{"formula": "BaGa₆Ni₄", "sg": "P6̄m2", "case": "neutral point defect V_Ga (11-fold site), 33-atom cell, from the pure elements", "xc": "r2SCAN meta-GGA", "formation enthalpy [eV]": 2.15}
{"formula": "CoMo₄Ta₅", "case": "(110) thin film, about 9 Å thick, with Ru for the outermost Co", "xc": "HSE06 hybrid DFT", "net spin moment [Bohr magnetons per atom]": 0.11}
{"formula": "In₃Ni₅RhSn₃", "sg": "Pmm2", "case": "point defect Ga_Sn (next to 3 In, 4 Ni and 2 Rh), 1 in 6", "xc": "r2SCAN meta-GGA", "average DOS within approximately ±0.4 eV of the Fermi level [states/eV per atom]": 0.455}
{"formula": "Mo₂N₃Ta", "sg": "P3̄1m", "case": "neutral point defect V_Mo (site 1 of 3), 36-atom cell", "xc": "TM", "remark": "doubtful: the average over energy may be far from the value at the Fermi level itself, and can even change the other way", "average DOS within approximately ±0.4 eV of the Fermi level [states/eV per atom]": 0.359}
{"formula": "SrCaNi4Sn2", "sg": "P-6m2", "case": "neutral Sr vacancy, 32-atom cell, from the pure elements", "xc": "PET-OMat-S (machine-learned potential)", "formation enthalpy [eV]": 2.63}
{"formula": "ZrPd6Au2", "sg": "C2/m", "case": "neutral Zr vacancy, 36-atom cell, from the pure elements", "xc": "PET-MAD-S 1.6 (machine-learned potential)", "formation enthalpy [eV]": 4.30}
{"formula": "Pt₅Rh₆Ta", "sg": "Cmmm", "case": "neutral point defect Ta_Pt (site 2 of 3), 36-atom cell, from the pure elements", "xc": "r2SCAN+SOC", "remark": "doubtful: it includes the strain energy of another functional's geometry", "formation enthalpy [eV]": -1.26}
{"formula": "AcZnPO", "sg": "R-3m", "xc": "HISS+SOC", "theoretical largest gap near EF [eV]": 2.097, "theoretical occupied-unoccupied gap [eV]": 2.097}